DFT results

zincite (ZnO), Ir atom occupying a Zn lattice site, in its lowest form at each charge by DD-r2SCAN (remark: not checked against measurements) -> relaxation volume (charge +1, Fermi level at the valence band top) 8.7 Å³, relaxation volume (charge +1, Fermi level at the conduction band bottom) 11.2 Å³, slope of the formation energy with tensile biaxial strain in the (001) plane (charge +1, Fermi level at the valence band top) -185 meV/%, slope of the formation energy with tensile strain under uniaxial stress along [100] (charge +1, Fermi level at the valence band top, minimum over orientations) -83 meV/%, slope of the formation energy with tensile strain under uniaxial stress along [100] (charge +1, Fermi level at the valence band top, maximum over orientations) -34 meV/%